Compound & Space group & System & Method & Remark & Result & expt. \\
\hline
germanium-I & - & - & GGA-PBE & - & density of states within about 0.4 eV of the Fermi level 0.036 states/eV per atom & - \\
hcp titanium(0001) surface & - & film thickness 9.3 Å & r²SCAN & - & density of states within about 0.2 eV of the Fermi level 1.601 states/eV per atom & - \\
tetragonal RuTiO$_{4}$(110) surface & I4$_{1}$md, #109 & film thickness 9.3 Å & r²SCAN & - & density of states within about 0.2 eV of the Fermi level 0.530 states/eV per atom & - \\
naquite (iron monosilicide) & - & cobalt substituting for iron, with 25% cobalt & GGA-PBEsol & - & lattice constant a 4.409 Å; mean distance from the doped site to its 13 nearest neighbours 2.522 Å; change in volume per atom 0.213 % & - \\
trigonal TiSnS$_{4}$ & P-3m1, #164 & arsenic substituting for sulfur (next to 3 Ti), with 6.25% arsenic & LDA (VWN) & doubtful & net spin moment of the cell 0.003 μB; largest spin moment on one atom 0.001 μB & - \\
cubic sodium telluride(110) surface & Fm-3m, #225 & film thickness 12.9 Å & LDA & - & ionization potential 4.82 eV & - \\
BaTl2 & P63/mmc & (10-10) surface, 9.1 Å film & LDA & - & density of states within about 0.2 eV of the Fermi level 1.063 states/eV per atom & - \\
rhombohedral GaInO$_{3}$(0001) surface & R-3, #148 & film thickness 14.1 Å & GGA-PBEsol & - & surface energy 1.19 J/m2 & - \\
monoclinic In$_{4}$O$_{3}$Te$_{3}$(010) surface & Cm, #8 & film thickness 4.2 Å & r²SCAN & - & ionization potential 5.86 eV & - \\
monoclinic Ta$_{2}$InScO$_{8}$ & Cm, #8 & - & r²SCAN & - & volume 12.8 Å³/atom & - \\
KFeCl3 & Pnma & (001) surface, 7.1 Å film & GGA-PBEsol & - & magnetic moment 0.80 μB/atom & - \\
ScTaGaAl & - & (110) film, about 7 Å thick (on the ordered crystal's own axes), with Zn for the outermost Al & GGA-PBEsol & - & work function 4.05 eV & - \\
HfZrO4 & I-4m2 & - & MACE-MPA-0+D3(BJ) (machine-learned potential) & - & bulk modulus 163 GPa & - \\
orthorhombic NbTa$_{2}$N$_{3}$ & Imm2, #44 & - & GGA-PBEsol & - & volume 11.2 Å³/atom & - \\
hexagonal lanthanum oxide(0001) surface & P-3m1, #164 & film thickness 18.1 Å & HSE06@PBE & - & calculated band gap 5.62 eV & bulk La2O3 (P-3m1): band gap = 5.4 eV \\
hP12-tungsten diboride & - & carbon substituting for boron (site 2 of 3), with 12.5% carbon & SCAN & - & density of states within about 0.4 eV of the Fermi level 0.388 states/eV per atom & - \\
C11b CuHf$_{2}$ & - & neutral antisite hafnium on the copper sublattice, (001)-oriented, in-plane biaxial strain of -1%, supercell size 27 atoms & r²SCAN & - & density of states within about 0.4 eV of the Fermi level 0.726 states/eV per atom & - \\
trigonal B$_{6}$N$_{3}$AsP$_{2}$ & P31m, #157 & - & mBJ & - & calculated band gap 1.21 eV & - \\
triclinic Cd$_{2}$NiCoSb$_{8}$ & P-1, #2 & - & TPSS & doubtful: it includes the strain energy of another functional's geometry & energy of mixing from NiCdSb4 and CoCdSb4 in the P21/c structure -0.128 meV/atom & - \\
monoclinic WTaC$_{2}$ & C2/m, #12 & - & GGA-PBEsol & - & density of states within about 0.2 eV of the Fermi level 0.344 states/eV per atom & - \\
monoclinic BiSbSeTe$_{2}$ & P2$_{1}$/m, #11 & 2D sheet, number of layers: 1 & r2SCAN+rVV10 & - & ionization potential 5.45 eV & - \\
CsCl-type TlMg & - & neutral magnesium vacancy defect, supercell of 32 atoms & GGA-PBEsol & - & density of states within about 0.4 eV of the Fermi level 0.396 states/eV per atom & - \\
orthorhombic ZnAg$_{6}$Si & Pmm2, #25 & indium substituting for zinc, 1 of 4 replaced & r²SCAN & - & density of states within about 0.4 eV of the Fermi level 0.261 states/eV per atom & - \\
In2Te3 & - & sheet & GGA-PBE & doubtful & density of states within about 0.4 eV of the Fermi level 0.387 states/eV per atom & - \\
orthorhombic ordered WGe$_{0.5}$Si$_{1.5}$ & Amm2, #38 & - & rev-vdW-DF2 & doubtful: it includes the strain energy of another functional's geometry & formation energy -0.14 eV/atom & - \\
monoclinic Ca$_{4}$CTeI$_{2}$ & C2/m, #12 & - & GGA-PBE & - & transverse speed of sound in a polycrystal 2.155 km/s; elastic Debye temperature 228.3 K & - \\
monoclinic CoIrSi$_{2}$(001) surface & P2$_{1}$, #4 & film thickness 13.9 Å & HSEsol & doubtful: the step to a band edge, which was taken from another method's bands, may not hold here & calculated band gap 0.00 eV & - \\
monoclinic ordered ReNi$_{2}$Ga$_{0.5}$Al$_{0.5}$ & C2/m, #12 & - & r²SCAN & - & density of states within about 0.2 eV of the Fermi level 1.050 states/eV per atom & - \\
rhombohedral antimony telluride & R-3m, #166 & 2D sheet, 3-layer-thick film & HSE & - & calculated smallest direct gap 0.423 eV & - \\
In & P63/mmc & (10-10) surface, 5.7 Å film & r²SCAN & doubtful: it includes the strain energy of another functional's geometry & surface energy 0.34 J/m2 & In (I4/mmm): mean surface energy = 0.63 J/m² (generally measured just below the melting point) \\
rhombohedral ordered AlP$_{0.5}$Sb$_{0.5}$(11-20) surface & R3m, #160 & film thickness 4.1 Å & MACE-MPA-0 (machine-learned potential) & - & surface energy 0.48 J/m2 & - \\
monoclinic ZnHgBeTe$_{3}$(010) surface & Cm, #8 & film thickness 4.3 Å & PW91 & - & ionization potential 5.39 eV & - \\